Crystal	System	Functional	Remark	E$_{VBM}$ − E$_{vac}$ for the upper half of the slab [eV]	CBM of the slab's upper half vs. vacuum [eV]
rearranged, initially bare monoclinic HfO$_2$(001) surface at an adsorbed HF coverage of 5.7 nm⁻²	1.05 nm^2 surface supercell	HSE06//r2SCAN+rVV10	a rebuilt layer, which a real surface needn't reach	-8.68	-2.49
hydroxylated β-Ga2O3(010), with 5.8 terminal OH and 5.8 bridging OH per nm², after replacing 8.7 OH per nm² by Cl	1.37 nm² cell	HSE06//r2SCAN+rVV10	a rebuilt layer, which a real surface needn't reach	-8.86	-4.71
originally adsorbate-free (111) facet of bixbyite In$_2$O$_3$ after an uptake of 3.4 HF per nm²	1.78 nm^2 surface supercell	HSE06//r2SCAN+rVV10	a rebuilt layer, which a real surface needn't reach	-7.61	-4.76
AlN(10-10) slab, initially bare, with Cl surface coverage of 13.0 atoms per square nanometre	0.93 nm^2 surface supercell	r2SCAN+rVV10	a rebuilt layer, which a real surface needn't reach	-7.50	-4.70
initially bare rutile SnO2(110), after adsorbing 0.8 HCl per nm²	1.29 nm² cell	HSE06//r2SCAN+rVV10	sensitive to the slab's thickness	-8.65	-6.19
a rearranged form of amorphous SiO2 with OH, after adsorbing 1.4 HF per nm²	1.45 nm² cell	HSE06//r2SCAN+rVV10	a rebuilt layer, which a real surface needn't reach; one patch of a glass that a learned potential made	-9.12	-1.62
initially bare amorphous InGaZnO4, after replacing 1.7 O per nm² by S	1.16 nm² cell	HSE06//r2SCAN+rVV10	one patch of a glass that a learned potential made	-7.58	-5.04
amorphous Al$_2$O$_3$ with an unpassivated surface	1.11 nm^2 surface supercell	HSE06//r2SCAN+rVV10	one patch of a glass that a learned potential made	-8.04	-2.64
surface-fluorinated MgO(111) with an initial bridging F density of 13.1 nm⁻² and 2 additional F in place of each of 1.1 O per nm²	0.92 nm^2 surface supercell	HSE06//r2SCAN+rVV10	a rebuilt layer, which a real surface needn't reach	-9.64	-3.10
surface formed by adsorbing HF on bare InP(110) at an areal density of 0.7 nm⁻²	1.47 nm^2 surface supercell	r2SCAN+rVV10	this method missed its lab check on level shifts	-5.68	-4.21
a rearranged form of fluorinated rutile TiO2(110), with terminal F and bridging F, after replacing 3.5 O per nm² by 2 F each	1.15 nm² cell	HSE06//r2SCAN+rVV10	a rebuilt layer, which a real surface needn't reach; sensitive to the slab's thickness	-10.40	-6.14
originally pristine β-phase Si$_3$N$_4$(10-10) surface that has adsorbed 6.8 HCl per square nanometer	1.32 nm^2 surface supercell	r2SCAN+rVV10	a rebuilt layer, which a real surface needn't reach	-6.34	-1.64
Si(110) terminated with 1 ML H (one per top Si atom) and loaded with 0.8 HCl/nm²	1.25 nm^2 surface supercell	HSE06//r2SCAN+rVV10	a rebuilt layer, which a real surface needn't reach; r2SCAN+rVV10 missed its lab check on level shifts	-5.29	-3.61
hydroxyl-terminated bixbyite Y$_2$O$_3$(111) (3.1 bridging OH nm⁻²) with an additional 1.0 HF nm⁻² adsorbed	1.94 nm^2 surface supercell	r2SCAN+rVV10	-	-5.23	-1.17
rearranged hydroxyl-terminated (OH) hexagonal La$_2$O$_3$(0001) slab in which Cl atoms replace 10.0 OH groups per nm²	1.20 nm^2 surface supercell	HSE06//r2SCAN+rVV10	a rebuilt layer, which a real surface needn't reach	-7.73	-2.24
hydroxylated wurtzite ZnO(0001), with 5.6 bridging OH per nm², after adsorbing 7.4 HF per nm²	1.08 nm² cell	HSE06//r2SCAN+rVV10	a rebuilt layer, which a real surface needn't reach; the polar slab has an unscreened field	-7.02	-3.99
initially bare Ge(100), with buckled dimers (p(2×2)), after adsorbing 6.3 HBr per nm²	1.28 nm² cell	r2SCAN+rVV10	a rebuilt layer, which a real surface needn't reach; this method missed its lab check on level shifts	-6.02	-4.55
GaN(0001), with OH on three in four of the top Ga atoms and H2O on the rest, after adsorbing 3.8 HCl per nm²	1.05 nm² cell	r2SCAN+rVV10	a rebuilt layer, which a real surface needn't reach; the polar slab has an unscreened field; the starting surface has a lower form	-7.91	-4.54